Simulation summary

intermediate in the gas-phase ligand-exchange reaction TiBr<sub>4</sub> + AlI<sub>3</sub> → TiBr<sub>3</sub>I + AlBrI<sub>2</sub>, spin singlet, original and newly formed bonds coexisting / ωB97X-D3(BJ) / separation of the aluminum and bromine atoms between which the reaction forms a bond: 2.37 Å / Mayer bond order (MBO) of the Al–Br bond created during the reaction: 0.76
gas-phase cleavage of RuCl₂(OH)⁺ into RuCl₂ and OH with charge retention on OH / ωB97M-V//ωB97X-D3(BJ) (remark: not checked against measurements) / D(0 K): 6.10 eV
gas-phase reaction WO2(NEtMe)2 → WO2(NEtMe) + NEtMe / PBE0-D3(BJ) (remark: not checked against measurements) / bond-breaking enthalpy at 298 K: 356.9 kJ/mol / ΔS<sub>rxn</sub> at 298 K and 1 bar: 202 J/(mol K)
the aqueous cleavage of the Ge-Si bond of GeH2(SiH3)-SiH3 (a cluster model of SiGe) by two HF, 3 further explicit waters, etchant at 1 mol/L, its parts already together, direct path with no adduct / ωB97M-V/C-PCM//B3LYP-D4 (remark: this method missed its lab check; the change with temperature is unreliable; ωB97M-V's barriers for Ge and SiGe are far above those from measured etch rates) / log10 k (Eyring, per bond, k in s⁻¹, 80 °C, 1 M preassociated etchant): -17.5
Al<sub>0.67</sub>Sc<sub>0.33</sub>N, layered hexagonal, buckling suppressed by constraint, Lu dopant on 8.33% of cation sites, fully relaxed Al<sub>28</sub>Sc<sub>16</sub>Lu<sub>4</sub>N<sub>48</sub> supercell, one special quasi-random structure / r2SCAN+rVV10 (remark: not checked against measurements) / energy relative to the wurtzite phase: 72.6 meV per formula unit
an isolated pair of neutral F and V atoms, lowest electronic state found, head-on collision, by centre-of-mass energy / scalar-relativistic LDA (remark: not checked against measurements) / turning-point distance for a collision energy of 1000 eV: 0.3821 Å / turning-point distance for a collision energy of 3000 eV: 0.2363 Å
W_n (n = 6) on an α-cristobalite SiO<sub>2</sub>(101) slab carrying 4.9 surface NH<sub>2</sub> groups/nm², lowest-energy structure found, unreacted with the surface / PBEsol (remark: the same calculation in r2SCAN+rVV10 missed its lab check; may include a change of the surface itself; rests on an intact structure that is metastable against reacting with the surface; the surface is metastable, as it has a lower form) / −E<sub>form</sub> per atom of the adsorbed cluster, relative to isolated adatoms (positive = stable): 4.43 eV / energy to remove one atom from the cluster as an isolated adatom: 5.68 eV / formation energy per atom with respect to bulk metal: 3.45 eV / E<sub>b</sub> = (E<sub>slab</sub> + n E<sub>atom</sub> − E<sub>cluster</sub>/slab)/n: 5.70 eV / splitting energy into 4-atom + 2-atom adsorbed clusters: 6.20 eV / splitting energy into 3-atom + 3-atom adsorbed clusters: 6.90 eV
acetic acid adsorbed on fluorinated monoclinic HfO2(-111), with 18.3 F per nm², intact molecule, surface coverage 0.76 nm^-2 / RPBE-D3//r2SCAN+rVV10 (remark: not checked against measurements; the surface is metastable, as it has a lower form; a bond of the surface opens) / adsorption energy, defined as E(adsorbate/surface) − E(surface) − E(free adsorbate): -0.94 eV
gaseous SiF2(SMe), name: difluoro(methanethiolato)silicon / ωB97M-V//ωB97X-D3(BJ) (remark: not checked against measurements) / vertical IE: 8.67 eV / AIE: 7.43 eV / electron affinity (vertical): 1.46 eV / EA (adiabatic): 2.34 eV / E(neutral) − E(anion) at the anion's equilibrium geometry: 2.98 eV
Si(001)-(2×1):H surface (termination intact outside the sites involved), band of the antisymmetric Si-H stretch of SiH3 bonded to Ge (2 modes per cell) at the reacting site after the step SiH3CH3(g) → SiH3* + CH3* (at the two atoms of one dimer (bare Ge and bare Ge)), cell area 2.4 nm² / r2SCAN+rVV10 (remark: not checked against measurements; this method's intensities are noisy on Si and Ge, and weak ones by twofold or more; the product may have lower forms) / absolute IR intensity A per cell (E-field perpendicular to the surface): 0.3 km/mol
gas-phase ligand exchange Cu(iPr-amd) + SiH2Cl2 → CuCl + SiH2ClN(C(CH3)(NCH(CH3)2))(CH(CH3)2), iPr-amd: N,N'-diisopropylacetamidinate / ωB97M-V//ωB97X-D3(BJ) (remark: not checked against measurements) / heat of reaction ΔH at 298 K: -51.5 kJ/mol / Δ<sub>r</sub>G(100 °C, 1 bar): -43.0 kJ/mol / Δ<sub>r</sub>G(200 °C, 1 bar): -40.8 kJ/mol / Δ<sub>r</sub>G(300 °C, 1 bar): -38.6 kJ/mol / Δ<sub>r</sub>G(400 °C, 1 bar): -36.4 kJ/mol
gaseous Si(OH)2(OMe)2, name: dihydroxydimethoxysilane / ωB97X-D3(BJ) / Si partial atomic charge (Hirshfeld): 0.56 e / Hirshfeld (stockholder) charge on each hydroxo group: -0.14 e / Hirshfeld charge summed over the atoms of a single methoxo ligand: -0.14 e